When ZnSiO₂(OH)₂ (C2, monoclinic) is calculated with r2SCAN+D4, the formation energy is -1.90 eV per atom.